When ordered In$_{0.25}$Ga$_{0.25}$Al$_{0.5}$P (space group Cm) (-4.5% biaxial strain parallel to (001)) is calculated with PBEsol, the lowest zone-center optical phonon frequency (negative if imaginary) is 50.55 1/cm.

When Au2CdSnSe4 (space group I-42m) is calculated with vdW-DF-cx, the lowest zone-center optical phonon frequency (negative if imaginary) is -37.89 1/cm.

When Pb$_{2}$ZnPdLa (space group I$\bar{4}$m2) is calculated with HSE06, the lowest zone-center optical phonon frequency (negative if imaginary) is -51.83 1/cm.

We ran LDA on Ga$_{2}$AgLiS$_{4}$ (space group I$\bar{4}$2m) (+2.4% biaxial strain parallel to (001)) and found that its lowest zone-center optical phonon frequency (negative if imaginary) is 63.54 1/cm.

We ran PBEsol on LaRuIn5 (space group P4/mmm) and found that its lowest zone-center optical phonon frequency (negative if imaginary) is 66.07 1/cm, its basal-plane ρ$_{e}$-ph at room temperature is 16.15 μΩ cm, its phonon-induced electrical resistivity in the c direction at room temperature is 18.71 μΩ cm, its electron-phonon interaction constant lambda is 0.271 and its conduction-electron mean free path at room temperature is 10.45 nm.

When HgO2 (space group Pa-3) is calculated with BEEF-vdW, the lowest zone-center optical phonon frequency (negative if imaginary) is 41.65 1/cm.

When Ta2WSiC4 (space group P3m1) (+0.8% biaxial strain in the (0001) plane) is calculated with PBEsol, the lowest zone-center optical phonon frequency (negative if imaginary) is 54.48 1/cm.

When CuMgAs (space group P6$_{3}$/mmc) is calculated with PET-OMAD-S (machine-learned potential), the lowest zone-center optical phonon frequency (negative if imaginary) is -70.33 1/cm.